Calculated properties

crystal	system	method	remark	result
Mn at the coincidence interface of Mo(110) with TiN(001)	one solute atom per 0.84 nm², matched at 12:10 surface cells, rotated by 26.2°, TiN strained by -1.9% and -4.1%	r2SCAN	not checked against measurements; an idealized interface, with no sites tried inside the TiN; the fracture surfaces are metastable	free-surface segregation energy of a solute from a substitutional site in bulk Mo to the TiN fracture surface (negative if bound) 1.76 eV
Bi at the coincidence interface of Mo(110) with bcc Ta(110)	one solute atom per 0.63 nm², matched at 9:8 surface cells, rotated by 19.5°, Ta strained by 1.1% and 1.1%	r2SCAN	not checked against measurements; an idealized interface, with no sites tried inside the Ta; an atom of the conductor has entered the other material	solute segregation energy to the free Mo fracture surface relative to a substitutional site in bulk Mo (negative if bound) -5.22 eV
Sb at the Σ5 (001) twist boundary in body-centred cubic Mo	A = 0.99 nm² per solute	r2SCAN	not checked against measurements	solute energy at the fracture surface, left in place after cleavage, relative to substitutional solution in bulk Mo (negative = segregates) -3.09 eV
Cu at the coincidence interface of Mo(110) with two sheets of graphene	one solute atom per 1.12 nm², matched at 16:22 surface cells, rotated by 6.2°, graphene strained by -0.1% and -2.6%	r2SCAN+rVV10	not checked against measurements; an idealized interface, with no sites tried inside the graphene	free-surface segregation energy from a substitutional site in bulk Mo (negative if bound) (solute on the graphene fracture surface) 2.32 eV